{"compound": "Ba3SrPd", "space_group": "Pmn21", "method": "r²SCAN+rVV10", "field gradient Vzz (Sr) [×10²¹ V/m²]": -4.31, "field gradient's asymmetry (Sr)": 0.02, "quadrupole coupling size (Sr) [MHz]": 31.8, "highest NQR line (Sr) [MHz]": 5.29, "field gradient Vzz (Pd) [×10²¹ V/m²]": 1.15, "field gradient's asymmetry (Pd)": 0.35}
{"compound": "Pt9VHf2", "space_group": "P4/mmm", "method": "r²SCAN + spin-orbit coupling", "magnetic anisotropy constant [MJ/m³]": 0.36, "magnetic anisotropy energy [meV per magnetic atom]": 0.42}
{"compound": "Bi(0001) on RuB2(110) (ruthenium diboride structure)", "method": "r²SCAN+rVV10", "work of adhesion (at most twice the metal's surface energy) [J/m²]": 0.70}
{"compound": "Sb(0001) on B-ended MoB2(0001) (rhombohedral MoB2 structure)", "method": "r²SCAN+rVV10", "work of adhesion (at most twice the metal's surface energy) [J/m²]": 0.42}
{"compound": "HfCa2O4", "space_group": "Pbam", "system": "O_i center, in the growth that favours it most", "method": "r²SCAN with HSE06 band edges", "remark": "further charges may be stable", "formation energy with Fermi level in mid gap [eV]": 0.95}
{"compound": "CuFe3", "space_group": "Cmmm", "method": "r²SCAN + spin-orbit coupling", "orbital moments (spins along a, Cu) [μB]": 0.011}
{"compound": "Cu2Pd3Ni", "space_group": "Cmmm", "method": "DFT-r2SCAN", "field gradient Vzz (Ni) [×10²¹ V/m²]": 2.02, "field gradient's asymmetry (Ni)": 0.04, "quadrupole coupling size (Ni) [MHz]": 7.90, "highest NQR line (Ni) [MHz]": 3.95}
{"compound": "NbN in contact with 6H-SiC(000-1)", "method": "DFT-r2SCAN", "interface energy [J/m²]": 0.29}
{"compound": "Rb5P2Br2", "space_group": "Cmce", "method": "r²SCAN+rVV10", "net moment [μB per atom]": 0.00}
{"compound": "Cd2BaLi2Ge2", "space_group": "R-3m", "system": "free carriers (electrons)", "method": "r²SCAN + spin-orbit coupling", "remark": "The undoped crystal's own electrons and holes change the coefficient by 10 μV/K or more up to 10²¹ per cm³ at 300 K, up to 10²¹ at 600 K and up to 10²¹ at 900 K, and the second set's often at heavier doping and lower temperature too. Those values hang on the overlap, and on giving electrons and holes the same relaxation time. r2SCAN can close a real gap. HSE06 gives these bands no gap", "Seebeck coefficient at 300 K (doping 1e+21 per cm³) [μV/K]": -7}
{"compound": "SrMn6As4", "space_group": "P-6m2", "method": "r²SCAN + spin-orbit coupling", "magnetic anisotropy constant [MJ/m³]": -0.11, "magnetic anisotropy energy [meV per magnetic atom]": -0.023}
{"compound": "RuZrSrO6", "space_group": "P-31c", "method": "DFT-HSE06", "calculated band gap [eV]": 1.05}